Simulation summary

At the HSE06 level, the (010) surface of InGaAsSb (#8) (slab thickness = 8.6 Å) shows an ionisation energy of 5.14 eV. At the vdW-DF-cx level, Cd substituting for Pd (site 4 of 5) in Mg3Pd12Ga (P4/mmm) (1 in 24) shows an electronic density of states near the Fermi level (within about 0.4 eV) of 0.733 states/eV per atom. According to HSE06, Pt substituting for Ag (Pt_Ag) (next to 3 Te) in Rb2Ag2SeTe (#187) (1 out of 8) has a computed highest occupied to lowest unoccupied eigenvalue gap of 0.000 eV. According to PBEsol, Rh substituting for Re (Rh_Re) in ReSTe (#216) (1 out of 16) has a computed highest occupied to lowest unoccupied eigenvalue gap of 0.164 eV. According to HISS, a (101) film of BaCo2N2 (about 8 Å thick (on the ordered crystal's own axes), with Cu for the outermost Co) has a net magnetization of 0.40 μB per atom. According to r2SCAN, B substituting for N (B_N) (site 1 of 5) in Cr2TiW2N5 (chromium titanium tungsten nitride) (#156) (1 out of 20) (remark: doubtful) has an electronic density of states near the Fermi level (within about 0.4 eV) of 0.382 states/eV per atom, a spin polarization near the Fermi level of 10.12 %, a total spin magnetic moment of the cell of 1.375 μ_B and a largest local spin magnetic moment μ_spin of 2.847 μ_B. According to HSE06+D3(BJ), a neutral Sn monovacancy (V_Sn) (next to 6 Se) in ZrSn2SSe5 (#8) (27-atom cell, chemical potentials of the pure elements) (remark: doubtful: it includes the strain energy of another functional's geometry) has an energy of formation of 3.98 eV. At the PBEsol level, a neutral Pd monovacancy (V_Pd) in Rh-Pd compound RhPd3 (#221) (simulation box of 32 atoms) shows an electronic density of states near the Fermi level (within about 0.4 eV) of 1.631 states/eV per atom. As measured, bulk Pd (Fm-3m) has a band gap of 0 eV (a metal, no gap). According to HSEsol, the (0001) surface of Pd (palladium) (#166) (slab thickness = 13.6 Å) has a computed energy gap of 0.00 eV. According to rVV10, an ultrathin sheet of ThOHCl (#166) (thickness of 2 layers) (remark: doubtful) has an average electron effective mass of 3.44 m_e. According to HSE06, the (100) surface of ScIn4N5 (scandium indium nitride) (#87) (slab thickness = 3.6 Å) (remark: doubtful) has a computed smallest direct gap of 0.645 eV. According to r2SCAN+D3(BJ)-ATM, S substituting for O (S_O) (next to 2 Cu) in YCuO3 (yttrium copper oxide) (#57) (1 out of 24) has a substitutional energy of 2.27 eV. At the PBEsol level, a neutral Cl interstitial in K2NaMnCl6 (I4/m) (30-atom cell, from the pure elements) (remark: doubtful: this method may have relaxed the cell to another structure than the given one) shows an energy of formation of 0.90 eV. According to r2SCAN+rVV10, In substituting for Fe (In_Fe) in Ba3CaFe2O9 (barium calcium iron oxide) (#164) (1 out of 4) (remark: doubtful: the moment doesn't fit the electron count, so bands are partly filled on this k-mesh) has a total spin magnetic moment of the cell of 2.125 μ_B and a largest local spin magnetic moment μ_spin of 2.418 μ_B. According to r2SCAN, CsTlBr2 (cesium thallium bromide) (#166) has a unit cell dimension a of 4.945 Å and a c lattice constant of 24.19 Å. According to r2SCAN+SOC, W substituting for Ti (W_Ti) in Ti3Se4 (titanium selenide) (#176) (1 out of 12) (remark: doubtful: it includes the strain energy of another functional's geometry) has a substitutional energy of 2.93 eV. According to N12, the (10-11) surface of Ag5Al2 (R-3m) (12.5 Å film) has a workfunction of 3.95 eV. According to LDA, the (100) surface of InGaAl2P4 (indium gallium aluminum phosphide) (#121) (slab thickness = 13.9 Å) (remark: doubtful: it includes the strain energy of another functional's geometry) has a surface energy per unit area of 1.28 J/m2. According to PBEsol, the (11-20) surface of rhombohedral polonium (slab thickness = 11.9 Å) has a workfunction of 4.52 eV. According to PBEsol, a neutral Cr monovacancy (V_Cr) in Cr-Al compound CrAl (#74) (simulation box of 36 atoms) (remark: doubtful) has an electronic density of states near the Fermi level (within about 0.4 eV) of 0.757 states/eV per atom, a spin polarization near the Fermi level of -3.17 %, a total spin magnetic moment of the cell of 2.411 μ_B and a largest local spin magnetic moment μ_spin of 1.475 μ_B. According to r2SCAN, the (110) surface of TiRhAs (F-43m) (6.2 Å film) has a computed energy gap of 0.00 eV. According to MACE-MPA-0 (machine-learned potential), the Co-Ni-Cu compound Co2NiCu2 (#107) has a compression modulus of 173 GPa. At the HSE06+D3(BJ) level, S substituting for Br (S_Br) in Zr2BrCl5 (#38) (1 out of 4) (remark: doubtful: it includes the strain energy of another functional's geometry) shows a substitutional energy of 0.23 eV. At the HSE06 level, the (11-20) surface of Sc2GeTe (#194) (slab thickness = 4.0 Å) (remark: doubtful: this k-mesh is coarse for a metal) shows an ionisation energy of 5.25 eV.